Computed values

| Compound | Case | Functional | Remark | Molecular adsorption energy (negative if bound) [eV] |
|---|---|---|---|---|
| amorphous Al₂O₃ with 7.2×10¹⁴ OH/cm² | WF6 adsorbed on a full inhibitor layer of acetic acid (bound by AcOH + OH* → C2H3O2* + H2O; 5.4 per nm²), 1.11 nm² cell | HSE06-D3(BJ)//r²SCAN+rVV10 | not checked against measurements; one patch of a glass that a learned potential made; the reference layer relaxed to a lower form; the slab has a lower form | -0.46 |